compound; space group; case; functional; remark; result
FeCo8Ni3; P-31m; -; PBEsol; -; softest optical mode frequency at q = 0 (negative if unstable) 110.7 cm⁻¹
neptunyl difluoride; R-3m, rhombohedral; 2D form, 1-layer; HSE12s; -; largest atomic spin magnetic moment 1.140 Bohr magnetons
Ta5Rh; P4/mmm, tetragonal; Mn atom occupying a Ta lattice site (site 2 of 3), 1-in-20 replacement; r2SCAN; -; ΔE_sub 0.33 eV
(010) LaTaN2O surface; Pbcm, orthorhombic; 11.2 Å thick film; r2SCAN; -; surface energy σ 1.43 J m⁻²
InAl5Sb6; Pm, monoclinic; neutral Sb antisite on the Al site (site 5 of 5), 24-atom supercell; r2SCAN; -; "average displacement of first-nearest-neighbor atoms away from the defect site 0.232 angstrom; largest host-atom relaxation distance 0.303 angstrom"
TaSn2; I4/mcm; (101) surface, 6.5 Å film; r2SCAN; doubtful: the cells may differ in a second way, such as a distortion that only some of them made, so their differences needn't come from the stated change; E_vac − EF 4.25 eV
zinc monoxide; -; Nb atom occupying a Zn lattice site, 1-in-18 replacement; mBJ; doubtful: the moment doesn't fit the electron count, so bands are partly filled on this k-mesh; "total spin magnetic moment of the cell 2.02 Bohr magnetons; largest atomic spin magnetic moment 1.795 Bohr magnetons"
YSc3Al4O12; Pm, monoclinic; -; HSE06; -; "average bond length from Sc to its 8 closest atoms 2.281 angstrom; average bond length from Y to its 8 closest atoms 2.357 angstrom"
Ba2Pt5Au5; Pmmm, orthorhombic; -; PBEsol; -; formation enthalpy -0.48 eV/atom
Mg3Nb6O11; P-3m1, trigonal; Pd atom occupying a Nb lattice site, 1-in-12 replacement; PBEsol; -; ΔE_sub 3.52 eV
Pt3Sn; P63/mmc; (0001) surface, 9.2 Å film; r2SCAN+D3(BJ)+SOC; -; surface energy σ 1.63 J m⁻²
Cs3RbPd2H4; Amm2, orthorhombic; -; N12; -; formation enthalpy -0.10 eV/atom